formula, space group, case, method, remark, result
monoclinic Pb3ZrTi2O9 (lead zirconium titanium oxide), No. 8, "titanium-site vacancy, at (0.65, 0, 0.17), Wyckoff 2a", r2SCAN with HSE06 band edges, further charges may be stable, unpaired electron count at charge +1 1; unpaired electron count at charge 0 2; unpaired electron count at charge -4 0.00
orthorhombic LaTmO3 (lanthanum thulium oxide), No. 62, "(010) slab, terminated by half a layer of LaO over O, from the bulk band edges", HSE06, 4f levels left out, conduction band minimum below the vacuum level -1.72 eV
trigonal Cs2PtC2 (cesium platinum carbide), No. 164, carbon-site vacancy, r2SCAN with HSE06 band edges, -, zero-phonon line energy E_ZPL for capture of an electron by the defect with charge +1 1.12 eV; structural relaxation energy after a defect of charge +1 captures an electron 0.25 eV; average phonon energy ⟨ħω⟩ for electron trapping at a defect of charge +1 16 meV; lower bound on the electron–phonon coupling strength (Huang–Rhys S) for electron capture at defect charge +1 15.3; classical electron capture barrier ΔEb (initial charge +1) 0.76 eV; luminescence band maximum for radiative capture of an electron by the defect with charge +1 0.87 eV
Ge3Te2Se, P3m1, -, r2SCAN+rVV10, -, E above hull 45 meV/atom; E_coh per atom 3.40 eV atom⁻¹; ρ 5.96 g cm⁻³; spin-orbit-corrected formation energy per atom -0.077 eV atom⁻¹
Mn0.5Fe0.5Sn2, I4/mcm, random alloy, r2SCAN, -, V/N 20.2 A^3/atom
monoclinic Sr3MoO6 (strontium molybdenum oxide), No. 14, "substitutional fluorine on the oxygen site, Wyckoff 4e, x = 0.4, y = 0.24, z = 0.06", r2SCAN with HSE06 band edges, further charges may be stable, (+1/0) charge transition level above the VBM 2.93 eV; (+1/0) charge transition level below the CBM 0.77 eV
tetragonal gallium monoxide (GaO), No. 92, "(110) slab, terminated by O over GaO, from the bulk band edges", HSE06, -, conduction band minimum below the vacuum level 1.64 eV
La2MnAgAs2O2, P-4m2, "(102) surface, ending in MnO over As", r2SCAN, -, E_vac − EF 3.69 eV